With PBE, we obtain for a neutral vacant titanium site in rhombohedral TiTaCN [R3m] (pure-element reservoirs, 28-atom supercell) (remark: doubtful: it includes the strain energy of another functional's geometry) a defect formation enthalpy ΔHf of 3.94 eV. With MACE-MPA-0 (machine-learned potential), we obtain for the neutral phosphorus self-interstitial in triclinic In5GaP4As2 [P1] (pure-element reservoirs, 24-atom supercell) a defect formation enthalpy ΔHf of 2.02 eV. Calculations on a neutral Pt interstitial in SrPtSi [P213] (24-atom cell, from the pure elements) with PET-OMAD-S (machine-learned potential) yield a defect formation enthalpy ΔHf of 0.85 eV. With PBE+D4, we obtain for a neutral vacant phosphorus site (site 3 of 6) in triclinic GaAl5P6 [P1] (pure-element reservoirs, 48-atom supercell) (remark: doubtful: it includes the strain energy of another functional's geometry) a defect formation enthalpy ΔHf of 4.38 eV. Calculations on a neutral Al-on-Ga antisite (4-fold site) in InGa2AlO6 [Cm] (30-atom cell, from the pure elements) with PBE yield a defect formation enthalpy ΔHf of -2.57 eV. Calculations on a neutral vacant tin site in hexagonal SnSiC2 [P6_3mc] (pure-element reservoirs, 32-atom supercell) with PBEsol yield a defect formation enthalpy ΔHf of 5.57 eV. Calculations on a neutral vacant oxygen site (site 1 of 3) in orthorhombic Sn3GeO8 [Cmmm] (pure-element reservoirs, 24-atom supercell) with PBE yield a defect formation enthalpy ΔHf of 3.66 eV. With PBE, we obtain for a neutral vacant iodine site in a sheet of Zn2PI (pure-element reservoirs, 36-atom supercell) (remark: doubtful) a defect formation enthalpy ΔHf of 2.21 eV. With r2SCAN, we obtain for a neutral vacant tellurium site (next to 2 In and 1 Sb) in a sheet of InSbTe3 (pure-element reservoirs, 20-atom supercell) (remark: doubtful: it includes the strain energy of another functional's geometry) a defect formation enthalpy ΔHf of 1.33 eV. Calculations on a neutral Mo vacancy (site 2 of 2) in MoSiC2 [P3m1] (32-atom cell, from the pure elements) with PET-OMAD-S (machine-learned potential) yield a defect formation enthalpy ΔHf of 3.52 eV. Calculations on a neutral S-on-Se antisite in In4Te2SeS [P3m1] (32-atom cell, from the pure elements) with PBE+D3(BJ) (remark: doubtful) yield a defect formation enthalpy ΔHf of -0.14 eV. With MACE-MPA-0+D3(BJ) (machine-learned potential), we obtain for a neutral vacant lithium site (4-fold site) in α-LiH2N [I-4] (pure-element reservoirs, 32-atom supercell) a defect formation enthalpy ΔHf of 2.24 eV.